Calculated properties

dissociation of adsorbed Al(C2H5)Br2 into adsorbed Al(C2H5)Br and an adsorbed Br atom on Al-terminated γ-TiAl(110); optB88-vdW//rev-vdW-DF2 (remark: the same calculation in rev-vdW-DF2 missed its lab check; the top lies below the separated reactants or products); activation barrier from the adsorbed reactant: 0.09 eV; energy of the transition state relative to the gas-phase reactant: -1.79 eV
the reaction CH3NH2* → CH3NH* + H* on Co/Si-terminated CoSi2(110); r2SCAN+rVV10//rev-vdW-DF2 (remark: the same calculation in rev-vdW-DF2 missed its lab check); activation barrier from the adsorbed reactant: 0.85 eV; energy of the transition state relative to the gas-phase reactant: -0.49 eV
the reaction C2H5* → C2H4* + H* on Ir(211); optB88-vdW//rev-vdW-DF2 (remark: the same calculation in rev-vdW-DF2 missed its lab check); activation barrier from the adsorbed reactant: 0.35 eV
surface reaction SiFI* → SiF* + I* on the Si-terminated PtSi(011) surface (axes b < a < c); optB88-vdW//rev-vdW-DF2 (remark: the same calculation in rev-vdW-DF2 missed its lab check); activation barrier from the adsorbed reactant: 0.10 eV